Relaxed structures from a DFT study of Si on Ga's site at the Sb core of the 30° Shockley partial in GaSb (F-43m)

They can include metastable forms and reference structures, such as a clean host or a free molecule. Learned potentials proposed many of the starting structures, and made any amorphous part.

The defect in the dipole's cell (Ga287Sb288Si, charge +1), relaxed in r2SCAN:
576
Lattice="23.1983 -21.2788 1.0439 21.9976 21.2788 -0.9209 0 0 17.3492" pbc="T T T"
Sb 13.517 10.177 -0.385
Ga 31.075 11.061 -0.312
Sb 18.61 6.642 -0.197
Sb 26.132 6.623 -0.164
Ga 21.123 7.515 -0.161
Ga 28.627 7.501 -0.222
Sb 21.089 10.168 -0.175
Sb 28.593 10.154 -0.226
Ga 23.597 11.047 -0.17
Ga 16.044 11.052 -0.247
Sb 16.07 13.716 -0.218
Ga 26.095 14.586 -0.163
Sb 23.713 3.084 -0.079
Ga 18.689 3.992 -0.126
Ga 26.206 3.97 -0.106
Sb 23.595 13.703 -0.131
Ga 18.594 14.595 -0.143
Sb 26.119 17.243 -0.082
Sb 18.658 17.253 -0.054
Ga 23.833 0.432 0.05
Ga 21.18 18.153 -0.025
Ga 16.474 0.473 0.078
Sb 14.007 -0.474 0.154
Ga 14.029 -3.163 0.32
Ga 29.066 -3.097 0.264
Sb 31.692 -7.504 0.434
Sb 34.227 -3.878 0.433
Ga 11.608 -6.841 0.501
Ga 34.21 -6.564 0.535
Sb 11.622 -4.222 0.504
Sb 9.077 -7.584 0.641
Ga 6.608 -3.14 0.772
Ga 36.774 -3.037 0.929
Sb 6.672 -0.46 0.942
Ga 4.227 0.481 1.058
Sb 44.597 -0.459 1.183
Ga 42.121 0.447 1.247
Sb 4.565 3.124 1.308
Sb 36.935 -0.392 1.407
Ga 7.112 4.002 1.371
Sb 7.175 6.659 1.478
Ga 37.317 4.054 1.622
Sb 37.354 6.692 1.658
Ga 9.713 7.5 1.694
Sb 12.378 3.005 1.842
Sb 34.832 3.218 1.826
Ga 32.362 7.56 1.798
Sb 32.342 10.2 1.827
Ga 12.256 11.098 1.754
Sb 14.803 6.622 1.865
Sb 29.888 6.633 1.937
Sb 17.309 10.169 1.935
Sb 10.375 -0.659 1.981
Ga 14.902 3.96 1.96
Ga 29.95 3.977 2.005
Sb 22.38 6.628 2.016
Ga 17.329 7.508 1.957
Ga 24.882 7.507 2.006
Sb 24.847 10.161 1.995
Ga 19.827 11.049 1.99
Ga 27.347 11.04 1.951
Sb 19.839 13.708 2.029
Sb 27.338 13.694 1.986
Ga 22.351 14.594 2.048
Sb 32.52 -0.437 2.131
Sb 19.951 3.096 2.067
Sb 27.465 3.086 2.066
Ga 22.455 3.975 2.078
Sb 22.4 17.251 2.137
Ga 24.906 18.15 2.115
Sb 25.132 -0.455 2.21
Si 12.713 0.417 2.229
Ga 20.114 0.449 2.24
Ga 27.625 0.433 2.167
Ga 22.764 -17.265 2.349
Sb 17.626 -0.454 2.285
Sb 20.262 -18.166 2.382
Sb 22.831 -14.61 2.43
Ga 25.34 -13.723 2.441
Ga 22.831 -6.641 2.439
Sb 22.772 -3.988 2.369
Ga 17.766 -3.109 2.393
Ga 25.275 -3.106 2.374
Ga 17.847 -13.709 2.495
Sb 17.853 -11.058 2.52
Sb 25.367 -11.066 2.473
Ga 20.351 -10.178 2.473
Ga 27.881 -10.185 2.519
Sb 20.33 -7.524 2.455
Sb 27.876 -7.527 2.492
Ga 15.316 -6.677 2.535
Sb 15.286 -4.018 2.479
Sb 30.353 -3.981 2.477
Ga 32.863 -3.054 2.53
Ga 30.392 -6.64 2.575
Ga 10.36 -3.273 2.622
Sb 32.943 -11.099 2.686
Ga 12.849 -10.228 2.661
Sb 12.835 -7.583 2.693
Sb 35.477 -7.502 2.74
Ga 34.81 0.705 2.661
Ga 7.834 -6.707 2.828
Sb 7.851 -4.056 2.888
Ga 38.011 -6.654 2.983
Ga 8.094 0.488 3.016
Sb 38.065 -3.993 3.071
Ga 40.614 -3.127 3.168
Sb 3.051 -0.46 3.223
Ga 0.576 0.457 3.286
Sb 40.89 -0.472 3.401
Ga 38.423 0.393 3.504
Sb 8.425 3.091 3.533
Sb 38.539 3.085 3.734
Ga 36.112 7.556 3.847
Ga 10.994 3.865 3.943
Sb 11.003 6.56 3.884
Ga 33.627 4.169 3.986
Sb 33.59 6.776 3.98
Ga 13.518 7.501 4.008
Sb 13.518 10.179 3.951
Ga 31.094 11.05 4.021
Sb 18.603 6.635 4.144
Ga 28.638 7.515 4.111
Sb 28.599 10.166 4.109
Ga 16.041 11.061 4.091
Sb 16.06 13.727 4.123
Sb 16.169 3.101 4.176
Sb 31.21 3.089 4.157
Ga 18.688 3.983 4.219
Ga 26.21 3.97 4.23
Sb 26.144 6.624 4.171
Ga 21.117 7.512 4.176
Sb 21.09 10.167 4.161
Ga 23.598 11.05 4.167
Sb 23.605 13.707 4.203
Ga 18.585 14.596 4.201
Ga 26.109 14.593 4.172
Sb 26.157 17.254 4.25
Ga 31.277 0.408 4.31
Sb 23.718 3.088 4.257
Sb 18.639 17.254 4.297
Ga 21.158 18.152 4.319
Sb 21.397 -0.45 4.396
Sb 28.807 -0.457 4.391
Ga 23.884 0.438 4.373
Ga 16.309 0.463 4.402
Sb 23.997 -18.159 4.512
Ga 26.516 -17.257 4.528
Ga 21.515 -3.102 4.528
Sb 13.779 -0.46 4.503
Ga 19.021 -17.272 4.571
Sb 19.082 -14.614 4.644
Sb 26.591 -14.602 4.614
Ga 21.581 -13.724 4.608
Sb 21.598 -11.066 4.639
Ga 24.103 -10.183 4.637
Sb 24.088 -7.527 4.618
Ga 19.079 -6.647 4.626
Ga 26.598 -6.65 4.646
Sb 19.023 -3.993 4.562
Sb 26.543 -3.996 4.566
Ga 14.001 -3.143 4.622
Ga 29.051 -3.101 4.608
Ga 29.113 -13.72 4.681
Sb 29.154 -11.058 4.703
Ga 16.605 -10.185 4.701
Sb 16.585 -7.535 4.691
Sb 14.12 -11.088 4.796
Ga 31.681 -10.18 4.826
Sb 31.698 -7.503 4.769
Ga 11.547 -6.665 4.848
Sb 34.247 -3.881 4.768
Ga 34.219 -6.566 4.869
Sb 11.521 -3.988 4.873
Sb 9.071 -7.578 4.979
Ga 6.667 -3.142 5.106
Ga 36.817 -3.081 5.245
Sb 6.914 -0.476 5.223
Ga 34.899 0.699 5.174
Ga 4.41 0.456 5.34
Sb 44.511 -0.458 5.555
Ga 42.032 0.449 5.635
Sb 4.59 3.113 5.634
Sb 37.183 -0.463 5.69
Ga 7.126 3.991 5.705
Sb 7.188 6.651 5.803
Ga 37.344 4.059 5.918
Sb 37.364 6.696 5.992
Ga 9.725 7.49 6.018
Sb 34.875 3.197 6.075
Ga 12.256 11.099 6.09
Sb 12.324 3.041 6.199
Sb 14.802 6.625 6.209
Ga 32.355 7.572 6.183
Sb 32.34 10.209 6.186
Ga 14.855 3.963 6.304
Ga 29.941 3.982 6.304
Sb 29.882 6.637 6.276
Ga 17.327 7.512 6.296
Ga 24.882 7.502 6.338
Sb 17.311 10.171 6.269
Sb 24.843 10.155 6.331
Ga 19.83 11.048 6.326
Ga 27.341 11.03 6.291
Sb 27.325 13.68 6.33
Sb 32.747 -0.38 6.412
Sb 19.955 3.095 6.406
Sb 27.458 3.087 6.407
Ga 22.456 3.973 6.416
Sb 22.38 6.626 6.351
Sb 19.846 13.705 6.361
Ga 22.357 14.595 6.379
Ga 24.917 18.157 6.437
Sb 17.629 -0.454 6.55
Ga 20.117 0.446 6.53
Sb 22.411 17.252 6.462
Sb 25.096 -0.458 6.577
Ga 27.576 0.433 6.551
Sb 20.246 -18.164 6.726
Ga 22.753 -17.263 6.693
Sb 22.767 -3.989 6.713
Ga 17.758 -3.107 6.715
Ga 25.269 -3.109 6.715
Sb 22.825 -14.607 6.77
Ga 17.854 -13.706 6.828
Ga 25.334 -13.714 6.782
Sb 25.367 -11.058 6.81
Ga 20.352 -10.176 6.814
Sb 20.327 -7.523 6.8
Sb 27.886 -7.516 6.829
Ga 22.828 -6.643 6.782
Sb 15.274 -3.999 6.793
Sb 30.376 -3.959 6.808
Ga 12.532 0.439 6.755
Sb 17.854 -11.056 6.862
Ga 27.884 -10.176 6.859
Ga 15.316 -6.66 6.854
Ga 30.406 -6.624 6.908
Ga 32.891 -3.016 6.851
Sb 32.946 -11.107 7.017
Ga 12.85 -10.229 6.963
Sb 12.839 -7.586 6.96
Sb 35.472 -7.501 7.081
Ga 10.299 -3.26 7.149
Ga 7.817 -6.73 7.173
Ga 38.003 -6.65 7.334
Sb 7.813 -4.089 7.262
Sb 38.045 -3.986 7.438
Ga 40.589 -3.115 7.519
Sb 3.106 -0.452 7.484
Ga 7.925 0.487 7.51
Ga 0.629 0.458 7.565
Sb 10.272 -0.668 7.754
Sb 40.768 -0.452 7.797
Ga 38.28 0.483 7.943
Sb 8.388 3.096 7.891
Sb 38.511 3.142 8.086
Sb 10.985 6.587 8.237
Ga 36.109 7.562 8.181
Ga 10.967 3.905 8.281
Ga 33.643 4.006 8.297
Sb 33.626 6.663 8.304
Ga 13.51 7.508 8.346
Sb 13.518 10.184 8.287
Sb 28.592 10.153 8.448
Ga 16.045 11.056 8.427
Ga 31.074 11.061 8.362
Sb 16.174 3.092 8.501
Sb 31.176 3.118 8.483
Sb 18.609 6.641 8.479
Sb 26.131 6.622 8.511
Ga 21.121 7.514 8.513
Ga 28.626 7.501 8.453
Sb 21.089 10.168 8.499
Ga 23.596 11.046 8.504
Sb 16.071 13.719 8.456
Sb 23.593 13.702 8.543
Ga 18.595 14.597 8.531
Ga 26.092 14.586 8.511
Ga 31.405 0.475 8.555
Sb 23.711 3.084 8.598
Ga 18.679 3.99 8.551
Ga 26.205 3.97 8.569
Sb 26.118 17.242 8.592
Sb 18.659 17.254 8.62
Ga 21.181 18.154 8.649
Sb 21.331 -0.45 8.741
Sb 28.911 -0.448 8.69
Ga 23.825 0.432 8.723
Ga 16.457 0.456 8.728
Sb 24.008 -18.16 8.839
Sb 14.015 -0.483 8.798
Ga 19.017 -17.266 8.917
Ga 26.526 -17.26 8.853
Sb 26.598 -14.604 8.942
Ga 21.578 -13.721 8.949
Sb 19.001 -3.987 8.899
Sb 26.554 -3.986 8.902
Ga 21.496 -3.101 8.866
Ga 29.066 -3.098 8.939
Sb 19.077 -14.608 8.986
Ga 29.122 -13.73 9.011
Sb 21.601 -11.064 8.978
Sb 29.156 -11.065 9.037
Ga 16.591 -10.182 9.037
Ga 24.107 -10.179 8.977
Sb 16.563 -7.527 9.027
Sb 24.095 -7.523 8.956
Ga 19.06 -6.642 8.964
Ga 26.606 -6.642 8.981
Ga 14.031 -3.145 8.975
Sb 14.095 -11.066 9.133
Sb 31.693 -7.506 9.106
Sb 34.228 -3.878 9.108
Ga 31.682 -10.184 9.158
Ga 11.607 -6.832 9.176
Ga 34.211 -6.564 9.209
Sb 11.626 -4.217 9.184
Sb 9.077 -7.585 9.316
Ga 6.603 -3.132 9.449
Ga 36.775 -3.037 9.604
Sb 6.644 -0.454 9.617
Ga 4.208 0.483 9.726
Sb 44.598 -0.458 9.858
Ga 42.121 0.446 9.922
Sb 4.562 3.124 9.981
Sb 36.937 -0.392 10.082
Ga 7.113 3.996 10.051
Sb 7.177 6.655 10.153
Ga 37.318 4.054 10.297
Sb 37.354 6.693 10.333
Ga 9.712 7.507 10.366
Ga 12.257 11.1 10.428
Sb 12.362 3.05 10.503
Sb 34.833 3.219 10.5
Sb 14.815 6.641 10.538
Ga 32.362 7.561 10.473
Sb 32.341 10.2 10.501
Ga 14.868 3.985 10.624
Sb 29.888 6.632 10.612
Ga 17.334 7.522 10.632
Sb 17.314 10.18 10.61
Ga 27.342 11.034 10.626
Sb 10.364 -0.674 10.68
Sb 19.945 3.094 10.742
Sb 27.465 3.086 10.741
Ga 29.95 3.977 10.679
Sb 22.377 6.626 10.691
Ga 24.879 7.503 10.681
Sb 24.844 10.157 10.669
Ga 19.831 11.055 10.665
Sb 19.842 13.712 10.704
Sb 27.331 13.686 10.66
Ga 22.352 14.596 10.723
Sb 32.521 -0.438 10.806
Ga 27.619 0.432 10.842
Ga 22.448 3.973 10.753
Sb 22.401 17.253 10.811
Ga 24.906 18.151 10.788
Sb 25.124 -0.454 10.885
Ga 12.73 0.442 10.92
Ga 20.096 0.446 10.913
Ga 22.763 -17.264 11.024
Sb 22.767 -3.985 11.044
Ga 25.271 -3.106 11.048
Sb 17.607 -0.449 10.957
Sb 20.262 -18.167 11.057
Sb 22.831 -14.61 11.104
Ga 25.341 -13.723 11.116
Sb 25.367 -11.066 11.147
Ga 20.349 -10.175 11.148
Sb 20.326 -7.521 11.13
Ga 22.828 -6.639 11.114
Ga 17.754 -3.101 11.068
Ga 17.846 -13.704 11.17
Sb 17.85 -11.052 11.196
Ga 27.882 -10.185 11.194
Sb 27.877 -7.527 11.167
Ga 15.312 -6.661 11.209
Ga 30.394 -6.643 11.249
Sb 15.273 -4.005 11.152
Sb 30.354 -3.983 11.151
Ga 32.863 -3.055 11.204
Ga 12.848 -10.225 11.336
Ga 10.332 -3.265 11.288
Ga 34.811 0.705 11.335
Sb 32.942 -11.095 11.36
Sb 12.834 -7.581 11.367
Sb 35.478 -7.5 11.414
Ga 7.823 -6.718 11.501
Sb 7.839 -4.074 11.561
Ga 38.012 -6.653 11.658
Sb 38.066 -3.992 11.746
Ga 8.109 0.455 11.67
Ga 40.615 -3.126 11.843
Sb 3.049 -0.459 11.899
Ga 0.575 0.456 11.964
Sb 40.893 -0.472 12.077
Ga 38.425 0.392 12.18
Sb 8.427 3.071 12.202
Sb 38.54 3.085 12.408
Ga 36.111 7.557 12.521
Ga 10.989 3.895 12.583
Sb 10.996 6.581 12.566
Sb 13.519 10.184 12.626
Ga 33.627 4.169 12.66
Sb 33.59 6.777 12.654
Ga 13.516 7.507 12.678
Ga 31.093 11.049 12.696
Sb 16.156 3.095 12.834
Sb 31.21 3.089 12.832
Sb 18.602 6.634 12.816
Sb 26.143 6.623 12.846
Ga 28.637 7.514 12.786
Sb 21.089 10.167 12.835
Sb 28.598 10.165 12.784
Ga 23.597 11.049 12.842
Ga 16.042 11.064 12.766
Sb 16.061 13.729 12.799
Ga 26.108 14.592 12.846
Sb 23.715 3.087 12.931
Ga 18.672 3.98 12.89
Ga 26.208 3.968 12.904
Ga 21.115 7.511 12.851
Sb 23.604 13.706 12.878
Ga 18.586 14.598 12.877
Sb 26.155 17.252 12.924
Ga 23.874 0.436 13.048
Ga 31.277 0.408 12.984
Sb 18.64 17.255 12.973
Ga 21.16 18.153 12.995
Sb 28.806 -0.458 13.064
Sb 21.384 -0.449 13.073
Ga 16.298 0.453 13.096
Sb 23.996 -18.16 13.186
Ga 19.021 -17.271 13.245
Ga 26.514 -17.258 13.201
Sb 19.016 -3.989 13.235
Sb 26.542 -3.995 13.24
Ga 21.509 -3.1 13.203
Sb 13.8 -0.477 13.207
Sb 19.082 -14.613 13.318
Sb 26.592 -14.603 13.289
Ga 21.581 -13.723 13.282
Sb 21.597 -11.066 13.313
Ga 24.103 -10.182 13.312
Sb 24.087 -7.527 13.292
Ga 19.074 -6.643 13.301
Ga 26.598 -6.65 13.32
Ga 14.007 -3.127 13.315
Ga 29.05 -3.102 13.282
Ga 29.114 -13.721 13.354
Sb 29.155 -11.058 13.378
Ga 16.602 -10.177 13.377
Sb 16.579 -7.524 13.367
Sb 31.699 -7.504 13.445
Sb 34.247 -3.881 13.443
Sb 14.119 -11.087 13.47
Ga 31.682 -10.181 13.503
Ga 11.544 -6.658 13.52
Ga 34.219 -6.567 13.544
Sb 11.523 -3.985 13.53
Sb 9.071 -7.58 13.651
Ga 6.665 -3.146 13.776
Ga 34.899 0.699 13.848
Ga 36.817 -3.081 13.92
Sb 6.916 -0.48 13.885
Ga 4.415 0.454 14.015
Sb 44.515 -0.458 14.234
Ga 42.035 0.449 14.313
Sb 4.589 3.111 14.306
Sb 37.183 -0.463 14.365
Ga 7.126 3.987 14.358
Sb 7.188 6.648 14.478
Ga 37.345 4.059 14.593
Sb 34.875 3.197 14.749
Sb 37.364 6.696 14.666
Ga 9.721 7.492 14.699
Sb 12.327 3.04 14.846
Ga 12.256 11.098 14.767
Sb 14.803 6.627 14.879
Ga 32.355 7.572 14.858
Sb 17.311 10.172 14.944
Sb 32.34 10.209 14.861
Ga 14.854 3.965 14.962
Ga 29.941 3.982 14.978
Sb 22.38 6.626 15.025
Sb 29.882 6.637 14.95
Ga 17.327 7.512 14.968
Ga 24.882 7.502 15.013
Sb 24.843 10.155 15.005
Ga 19.83 11.048 15.001
Ga 27.342 11.03 14.965
Sb 19.847 13.706 15.037
Sb 27.326 13.681 15.004
Sb 32.746 -0.38 15.086
Sb 19.952 3.094 15.075
Sb 27.458 3.086 15.08
Ga 22.454 3.973 15.089
Ga 22.357 14.595 15.055
Sb 22.413 17.253 15.138
Ga 24.919 18.156 15.112
Sb 17.627 -0.454 15.239
Sb 25.096 -0.458 15.249
Ga 20.115 0.446 15.218
Ga 27.575 0.433 15.224
Sb 20.247 -18.164 15.401
Ga 22.754 -17.264 15.367
Sb 22.825 -14.608 15.445
Sb 22.767 -3.989 15.385
Ga 17.759 -3.106 15.395
Ga 25.268 -3.109 15.389
Ga 12.556 0.441 15.41
Ga 17.854 -13.705 15.501
Ga 25.334 -13.715 15.456
Sb 17.854 -11.055 15.534
Sb 25.367 -11.058 15.484
Ga 20.351 -10.176 15.488
Ga 27.884 -10.175 15.533
Sb 20.326 -7.523 15.473
Sb 27.886 -7.515 15.503
Ga 15.315 -6.659 15.541
Ga 22.827 -6.643 15.455
Sb 15.273 -3.997 15.478
Sb 30.376 -3.959 15.482
Ga 32.891 -3.015 15.526
Ga 12.849 -10.228 15.637
Sb 12.837 -7.585 15.631
Ga 30.406 -6.624 15.583
Sb 32.945 -11.105 15.7
Sb 35.472 -7.502 15.757
Ga 7.82 -6.73 15.844
Ga 10.306 -3.267 15.807
Sb 7.817 -4.087 15.932
Ga 38.003 -6.65 16.009
Sb 38.045 -3.986 16.114
Ga 40.589 -3.115 16.194
Sb 3.118 -0.453 16.164
Ga 0.638 0.456 16.245
Ga 7.933 0.481 16.172
Sb 10.296 -0.662 16.399
Sb 40.767 -0.452 16.473
Ga 38.28 0.483 16.618
Sb 8.377 3.09 16.557
Sb 38.511 3.142 16.76
Ga 10.954 3.879 16.919
Sb 10.988 6.57 16.921
Ga 36.109 7.561 16.856
Ga 33.642 4.005 16.971
Sb 33.626 6.663 16.979
Ga 13.511 7.499 17.018
Ga 31.405 0.475 17.229
Sb 16.182 3.1 17.165
Sb 31.176 3.118 17.158
Sb 21.343 -0.451 17.418
Sb 28.912 -0.448 17.363
Sb 24.01 -18.16 17.515
Ga 26.528 -17.261 17.526
Ga 21.502 -3.103 17.541
Ga 19.017 -17.267 17.591
Sb 26.597 -14.605 17.617
Ga 21.578 -13.722 17.622
Sb 24.096 -7.523 17.629
Ga 19.064 -6.646 17.64
Sb 19.008 -3.991 17.572
Sb 26.554 -3.986 17.575
Sb 19.077 -14.609 17.659
Ga 29.121 -13.73 17.683
Sb 21.602 -11.065 17.651
Sb 29.156 -11.065 17.712
Ga 16.593 -10.189 17.712
Ga 24.107 -10.18 17.651
Sb 16.568 -7.535 17.703
Ga 26.606 -6.642 17.655
Sb 14.096 -11.067 17.807
Ga 31.68 -10.182 17.837
